Calculated properties

According to ωB97X-D3(BJ), the gas-phase formation of GeH3CH2CH3 and AlH(C2H5)2 from GeH4 and Al(C2H5)3 via ligand exchange has a length of the first reactant's germanium–hydrogen bond undergoing reaction of 1.53 angstrom, a Ge–H Mayer bond order in the first reactant (reacting bond) of 0.96, a Ge Hirshfeld charge (first reactant) of 0.24 e, an Al–C bond length (reacting bond, second reactant) of 1.96 angstrom, an Al–C Mayer bond order in the second reactant (reacting bond) of 1.03 and an Al Hirshfeld charge (reactant 2) of 0.57 e.
According to ωB97X-D3(BJ), the transition state of the gas-phase protolysis GeH3OH + H2O → GeH2(OH)2 + H2 (singlet path) has an interatomic distance R(Ge-H) of the cleaving bond of 1.90 angstrom, a MBO of the breaking Ge–H bond of 0.50, an interatomic distance R(H-O) of the cleaving bond of 1.15 angstrom, a MBO of the breaking H–O bond of 0.52, a r_Ge–O (forming bond) of 2.01 angstrom and a Mayer bond order of the forming Ge-O bond of 0.55.
According to ωB97X-D3(BJ), the transition state of the gas-phase oxidative addition Pt(CH3)2(cod) + GeH4 → PtH(GeH3)(CH3)2(cod) (singlet path; cod: 1,5-cyclooctadiene) has an interatomic distance R(Ge-H) of the cleaving bond of 1.65 angstrom, a MBO of the breaking Ge–H bond of 0.67, a r_Pt–Ge (forming bond) of 2.71 angstrom, a Mayer bond order of the forming Pt-Ge bond of 0.36, a r_Pt–H (forming bond) of 1.79 angstrom and a Mayer bond order of the forming Pt-H bond of 0.26.